Calculated properties

According to DFT-r2SCAN, the 119Sn Mössbauer spectrum of La2Ni3RhSn4 (space group P-4m2) has a mean IS (vs. CaSnO$_3$ or SnO$_2$) of 1.70 mm/s.

According to DFT-r2SCAN, tin-119 Mössbauer spectra of Au$_2$PtSn$_4$ (space group C2/m) has a mean IS (vs. CaSnO$_3$ or SnO$_2$) of 2.20 mm/s.

At the DFT-r2SCAN level, the 119Sn Mössbauer spectrum of Ir5Sn6Bi (space group I4mm) shows a mean IS (vs. CaSnO$_3$ or SnO$_2$) of 1.69 mm/s.

According to r2SCAN+rVV10, the 119Sn Mössbauer spectrum of K3Sn5Cl3F10 (space group Cmcm) has a mean IS (vs. CaSnO$_3$ or SnO$_2$) of 3.52 mm/s.

At the r2SCAN+rVV10 level, tin-119 Mössbauer spectra of BSe$_3$Sn (space group P1) shows a mean IS (vs. CaSnO$_3$ or SnO$_2$) of 3.23 mm/s.

At the DFT-r2SCAN level, the 119Sn Mössbauer spectrum of BaZn2Sn2 (space group P4/nmm) shows a mean IS (vs. CaSnO$_3$ or SnO$_2$) of 2.06 mm/s.

At the DFT-r2SCAN level, tin-119 Mössbauer spectra of HfNSnZr (space group P-6m2) shows a mean IS (vs. CaSnO$_3$ or SnO$_2$) of 1.97 mm/s.

At the DFT-r2SCAN level, tin-119 Mössbauer spectra of CuSn$_2$Ta (space group P4/nmm) shows a mean IS (vs. CaSnO$_3$ or SnO$_2$) of 1.67 mm/s.

According to DFT-r2SCAN, tin-119 Mössbauer spectra of Co$_2$MnSn$_3$ (space group Cmmm) has a mean IS (vs. CaSnO$_3$ or SnO$_2$) of 1.83 mm/s.

According to DFT-r2SCAN, the 119Sn Mössbauer spectrum of Y8Sn5Sb (space group I-4) has a mean IS (vs. CaSnO$_3$ or SnO$_2$) of 1.82 mm/s.

At the r2SCAN+rVV10 level, tin-119 Mössbauer spectra of AsS$_2$SeSn$_4$ (space group P2/m) shows a mean IS (vs. CaSnO$_3$ or SnO$_2$) of 3.37 mm/s.

According to DFT-r2SCAN, tin-119 Mössbauer spectra of La$_3$Pt$_2$Sn$_3$ (space group Cmcm) has a mean IS (vs. CaSnO$_3$ or SnO$_2$) of 1.83 mm/s.

According to DFT-r2SCAN, tin-119 Mössbauer spectra of LaPdSn$_2$ (space group P2$_1$/m) has a mean IS (vs. CaSnO$_3$ or SnO$_2$) of 1.86 mm/s.

At the DFT-r2SCAN level, the 119Sn Mössbauer spectrum of Zn2Sn3O8 (space group C2/m) shows a mean IS (vs. CaSnO$_3$ or SnO$_2$) of 0.23 mm/s.

At the r2SCAN+rVV10 level, the 119Sn Mössbauer spectrum of Sn2I3Cl (space group C2/m) shows a mean IS (vs. CaSnO$_3$ or SnO$_2$) of 4.06 mm/s.

According to DFT-r2SCAN, the 119Sn Mössbauer spectrum of In5Sn7 (space group Pmm2) has a mean IS (vs. CaSnO$_3$ or SnO$_2$) of 2.88 mm/s.

At the r2SCAN+rVV10 level, the 119Sn Mössbauer spectrum of NaLiSn2Br6 (space group R3) shows a mean IS (vs. CaSnO$_3$ or SnO$_2$) of 4.03 mm/s.

According to DFT-r2SCAN, tin-119 Mössbauer spectra of O$_{20}$Sn$_9$Ti (space group C2/m) has a mean IS (vs. CaSnO$_3$ or SnO$_2$) of 0.04 mm/s.